SiBr₂I₂(ads) → SiBrI₂(ads) + Br(ads) on HfSi(210) (Si termination, b < c < a setting); RPBE//rev-vdW-DF2 (remark: it probably has a faster way to split); ETS relative to the gas-phase reactant: -1.06 eV
OH-terminated m-HfO₂(1̄11) (terminal OH: 2.3 nm⁻², bridging OH: 2.3 nm⁻²), surface Hf atom (bonded to 6 O, and to N of the adsorbate; 1.5 Å below the adsorbate-free surface's top heavy atom; one of 2 alike) beside the adsorbed product of the step O-H* + Ta(NtBu)(NEt2)3 → O-Ta(NtBu)(NEt2)2* + HNEt2, coverage 0.76 per nm²; PBEsol ΔSCF on r²SCAN+rVV10 geometries (remark: its lab check passed, but had no case like this; the product may have lower forms; less sure for a transition metal in a compound); Hf 4f7/2 relative binding energy (substrate line set to zero): -0.13 eV
AlTa₂C (P6₃/mmc), Ag_Ta; PBEsol on r²SCAN geometries (remark: not checked against measurements); defect formation energy of dissolved Ag, chemical potentials fixed by bulk Ag and bulk Ta: 3.17 eV
c-elemental silicon, Se_Si-Sn_Si associate, net spin 1 μB at charge +1 and 0 μB at charge 0; r²SCAN (remark: such values missed their lab check); E_rel (q = +1, from the q = 0 geometry): 0.01 eV; SHR in charge state +1, from the geometry of charge state 0: 0.43; effective phonon energy ħΩ in charge state +1, along the +1/0 configuration coordinate: 33 meV; E_rel (q = 0, from the q = +1 geometry): 0.01 eV; SHR in charge state 0, from the geometry of charge state +1: 0.42; effective phonon energy ħΩ in charge state 0, along the +1/0 configuration coordinate: 32 meV
beta-Ga2O3 (C2/m), Ca on Ga's site next to F on O's site, charge 0, on the O site with 3 Ga at 1.84 to 1.94 Å and the Ga site with 6 O at 1.94 to 2.07 Å, atom: Ca with 5 O at 2.15 to 2.31 Å and 1 F at 2.25 Å, part of the defect; HSE06 ΔSCF on r²SCAN geometries (remark: such values missed their lab check, which had only other elements); Ca 2p core-level shift with respect to Ca_Ga in the -1 charge state: 0.88 eV
cassiterite (tin(IV) oxide), Cr_Sn, charge 0, spin 1, about D2h symmetry, nucleus: O with 1 Cr at 1.93 Å and 2 Sn at 2.11 Å, 1.93 Å from the atom with the most spin, mean of 2 alike; DD-PBE0 on HSE06 geometries; isotropic part of the ¹⁷O hyperfine tensor: 5.19 MHz; axial component of the ¹⁷O hyperfine tensor, (A∥ − A_iso)/2: 3.03 MHz; ¹⁷O CQ: 4.80 MHz; atomic spin population (Voronoi partitioning): -0.044 electrons
cubic Sc2O3 (Ia-3), Al on Sc's site next to a vacancy of Sc, charge 0, C1 symmetry; RPBE at r²SCAN's lattice; ⟨d(Al–O)⟩ over 2 O neighbors of the defect Al: 1.824 Å; bond length r(O–O) in the defect center: 1.350 Å
amorphous In-Zn-O with In:Zn = 2:1, In atom (bonded to 5 O and 1 H; to 5 O without the defect; 1.92 Å from the defect) at interstitial H (charge -1; as H on metal; nearest metals In at 1.8 Å, In at 1.9 Å, Zn at 2.9 Å, In at 3.0 Å and In at 3.2 Å); LAK on r²SCAN geometries (remark: such values missed their lab check, which had only other elements; a learned potential made the glass; usually not the lowest form at this charge); C_Q(¹¹⁵In): -118 MHz